[r2SCAN+rVV10] GeI4Mg [P2/m, #10]: calculated E_gap = 2.7 eV
[r2SCAN+rVV10] Na8PdBi7Sb2 [Pmma]: density ρ = 6.91 g cm⁻³, energy relative to competing phases = 38 meV/atom, cohesion energy = 2.41 eV per atom, electronic density of states at the Fermi level N(EF) = 0.36 per eV per atom
[at 0 K, r2SCAN] NaVO3 [R3c]: maximum clamped Pockels coefficient r^S = 21.68 pm/V, clamped (n³r)_max = 234.1 pm/V, max. n³r^S/ε (ε parallel to the field) = 16.72 pm/V
[r2SCAN+rVV10] GaTeI [P3m1]: calculated E_gap = 1.3 eV